With r2SCAN+rVV10, we obtain for Au2VSb (No. 51) an average volume per atom of 19.0 Å3/atom.
With r2SCAN, we obtain for the (331) surface of Pd2TiIn (Fm-3m) an electron work function of 4.04 eV.
With r2SCAN, we obtain for Ba2CuO2(BO3) (No. 12) an E_f of -2.37 eV/atom.
With r2SCAN+rVV10, we obtain for AgTaS3 (No. 63) an E_f of -0.81 eV/atom.
With r2SCANh, we obtain for Fr3(TeO3)At (No. 143) a theoretical Eg (direct) of 4.66 eV, a theoretical fundamental gap including spin–orbit effects of 4.00 eV, a ρ of 5.34 g/cm³ and a formation energy with respect to competing phases of 40 meV per atom.
With r2SCAN, we obtain for Nb2Rh2B3 (No. 25) a ρ of 8.70 g/cm³, a formation energy with respect to competing phases of 161 meV per atom, a cohesive energy Ec of 6.57 eV/atom and a N(EF) of 0.44 per eV per atom.
Calculations on a (010) slab of K2NaScO3 (No. 67) with r2SCAN yield a surface energy of 0.70 J/m^2.
Calculations on NbVS6 (No. 6) with r2SCAN+rVV10 yield a theoretical Eg (direct) of 0.59 eV and a theoretical fundamental gap including spin–orbit effects of 0.31 eV.
With r2SCAN+rVV10, we obtain for CoIBr (No. 24) an E_f of -0.42 eV/atom.
With HSE06 with spin-orbit coupling, we obtain for Mg6Bi3As (No. 206) a minimum direct gap minus fundamental gap from HSE06 with spin-orbit coupling of 0.00 eV and a HSE06 energy gap without minus with spin-orbit interaction of 0.55 eV.
Calculations on Zn2InN (No. 1) with r2SCAN yield an average volume per atom of 15.4 Å3/atom.
Calculations on CoAu2Te5 (No. 2) with r2SCAN+rVV10 yield a ρ of 8.85 g/cm³, a formation energy with respect to competing phases of 48 meV per atom, a cohesive energy Ec of 3.21 eV/atom and a N(EF) of 0.34 per eV per atom.
Calculations on a (101) slab of Cr2P (No. 62) with PBEsol yield an electron work function of 4.58 eV.
Calculations on Zr3BN5 (P-62m) with r2SCAN yield a theoretical electronic band gap of 0.00 eV.
With r2SCAN+rVV10, we obtain for V2O5 (No. 12) an E_f of -2.46 eV/atom. Measurements on V2O5 (Pmmn) find a formation enthalpy of -2.311 eV/atom (298 K).
Calculations on Na3Cu3O4 (No. 12) with r2SCAN+U yield a theoretical Eg (direct) of 1.81 eV.
With r2SCAN+rVV10, we obtain for Hf3P2S3 (P3m1) an E_f of -1.53 eV/atom.
With r2SCAN, we obtain for CuMnO2 (C2/m) an E_f of -1.52 eV/atom.
With r2SCAN, we obtain for V3W5Cu2 (P4/nmm) (remark: the magnetic order is undecided) a maximum magnetic moment on an individual atom of 0.93 μ_B and a magnetic energy difference ΔE = E_other − EFM (lowest-energy other order) of 0.0 meV per magnetic atom.
With r2SCAN+rVV10, we obtain for Na2AuHgSbTe (No. 187) an E_f of -0.42 eV/atom.
Calculations on Zr7N (No. 176) (nonmagnetic calculation) with r2SCAN yield a ρ of 6.52 g/cm³, a cohesive energy Ec of 6.09 eV/atom and a N(EF) of 0.532 per eV per atom.
Calculations on Ti5Nb2Mn9Zn2 (C2) with r2SCAN (remark: the magnetic order is undecided) yield a maximum magnetic moment on an individual atom of 3.34 μ_B, a magnetisation μ0M of 0.00 T and an absolute value of the spin polarization at EF of 0.00 %.
With r2SCAN, we obtain for YTiRh2H12 (R-3m) a ρ of 4.98 g/cm³, a formation energy with respect to competing phases of 154 meV per atom, a cohesive energy Ec of 3.18 eV/atom and a N(EF) of 0.19 per eV per atom.
With r2SCAN, we obtain for K3Pd4Tl4 (No. 217) a ρ of 7.58 g/cm³, a formation energy with respect to competing phases of -13 meV per atom, a cohesive energy Ec of 2.73 eV/atom and a N(EF) of 0.53 per eV per atom.